Task: estimate the r2SCAN+rVV10 result for MgAl2Te4 [I-4, #82].
Answer: energy separation ΔE to the next valence band 0.00 eV

Task: estimate the r2SCAN+rVV10 result for Cs2RbMgI5 [Immm, #71].
Answer: energy separation ΔE to the next valence band 0.04 eV

Q: What does DFT-r2SCAN give for SrPtO3 [Cmcm, #63]?
A: The energy separation ΔE to the next valence band is 0.30 eV.

Q: What does DFT-r2SCAN give for NbVO5 [P4/nmm]?
A: The energy separation ΔE to the next valence band is 0.00 eV.

Task: estimate the r2SCAN+rVV10 result for Na2MgPo2 [Ibam, #72].
Answer: energy separation ΔE to the next valence band 0.04 eV

Q: What does r2SCAN+rVV10 give for Sn2ICl3 [C2/m]?
A: The energy separation ΔE to the next valence band is 0.02 eV.

Q: What does DFT-r2SCAN give for Sr2SnO4 [P42/ncm, #138]?
A: The energy separation ΔE to the next valence band is 0.00 eV.

Q: What does DFT-r2SCAN give for NaAgPtF6 [P-31c, #163]?
A: The energy separation ΔE to the next valence band is 0.00 eV.

Q: What does DFT-r2SCAN give for Ca2B2O5 [P21/c, #14]?
A: The energy separation ΔE to the next valence band is 0.00 eV.

Task: estimate the DFT-r2SCAN result for LiThF5 [I41/a, #88].
Answer: energy separation ΔE to the next valence band 0.00 eV

Q: What does r2SCAN+rVV10 give for Cs2ThS3 [C2/m, #12]?
A: The energy separation ΔE to the next valence band is 0.16 eV.

Q: What does r2SCAN+rVV10 give for BI3 [P63/m]?
A: The energy separation ΔE to the next valence band is 0.00 eV.

Task: estimate the DFT-r2SCAN result for Li2CaSiS4 [I-42m, #121].
Answer: energy separation ΔE to the next valence band 0.36 eV

Task: estimate the DFT-r2SCAN result for RbIO3 [Pmn21].
Answer: energy separation ΔE to the next valence band 0.71 eV

Task: estimate the DFT-r2SCAN result for Mg2PH [R-3m].
Answer: energy separation ΔE to the next valence band 0.00 eV

Q: What does DFT-r2SCAN give for thortveitite-type Sc2Ge2O7 [C2/m]?
A: The energy separation ΔE to the next valence band is 0.05 eV.